According to r2SCAN, CuBO2 (space group I-42d) has a maximum Pockels coefficient r_max of 4.36 pm/V, a maximum n³r of 38.9 pm/V and a maximum electro-optic figure of merit n³r/ε (ε along the field) of 3.48 pm/V. At the r2SCAN level, orthorhombic AcTiAsO2 (space group Cmcm) shows a one-dimensional rms displacement of Ac atoms at 298 K of 0.064 Å, a one-dimensional rms displacement of Ti atoms at 298 K of 0.097 Å, a one-dimensional rms displacement of As atoms at 298 K of 0.071 Å and a one-dimensional rms displacement of O atoms at 298 K of 0.077 Å. According to r2SCAN, orthorhombic MnCoSi (space group Pnma) has a one-dimensional rms displacement of Mn atoms at 298 K of 0.072 Å, a one-dimensional rms displacement of Co atoms at 298 K of 0.062 Å and a one-dimensional rms displacement of Si atoms at 298 K of 0.067 Å. According to r2SCAN+U, triclinic MgMnV(PO4)2F2 (space group P-1) has a mean on-site force constant Φ_ii of Mg of 194 N/m, a mean on-site force constant Φ_ii of Mn of 189 N/m, a mean on-site force constant Φ_ii of V of 402 N/m, a mean on-site force constant Φ_ii of P of 957 N/m, a mean on-site force constant Φ_ii of O of 340 N/m and a mean on-site force constant Φ_ii of F of 125 N/m. According to r2SCAN, BaCO3 (space group C2/c) has an RMS atomic displacement (Ba, a axis, 298 K) of 0.109 Å, a root mean square displacement (RMSD) of Ba along the crystallographic b axis at 298 K of 0.100 Å, a u_rms,∥c(Ba, 298 K) of 0.107 Å, an RMS atomic displacement (C, a axis, 298 K) of 0.108 Å, a root mean square displacement (RMSD) of C along the crystallographic b axis at 298 K of 0.113 Å and a u_rms,∥c(C, 298 K) of 0.112 Å. At the HSE06+SOC level, BaIr2B2 (space group I4/mmm) shows an intrinsic thermopower at room temperature with a scattering rate proportional to the density of states of 3 uV/K, an intrinsic thermopower at 600 K with a scattering rate proportional to the density of states of 5 uV/K and an intrinsic thermopower at 900 K with a scattering rate proportional to the density of states of 7 uV/K. According to r2SCAN, orthorhombic Mg3SeS2 (space group Immm) has a high-frequency dielectric constant of 5.18, an ε_ion of 11.0, a n of 2.28, an optical birefringence of 0.003, a reflectance R (hν < E_g) of 0.152 and an electronic polarizability of 15.5 Å³ per formula unit. According to r2SCAN, CaCuSi4O10 (space group P4/ncc) has a formation energy of -2.8 eV per atom.